Calculated properties

the reaction AlCpI2* → AlCpI* + I* on Al/Cu-terminated η2-CuAl(001) (axes b < c < a) by harmonic transition-state theory on r²SCAN+rVV10//rev-vdW-DF2 (remark: the same calculation in rev-vdW-DF2 missed its lab check on barriers; an adsorbate's ring lies on the surface, and has nearly left its metal; the barrier may be too low, as DFT didn't follow the whole path) → log10(k1/s⁻¹), forward step, T = 200 °C 10.3, log10(k1/s⁻¹), forward step, T = 300 °C 11.1, log10(k1/s⁻¹), forward step, T = 400 °C 11.6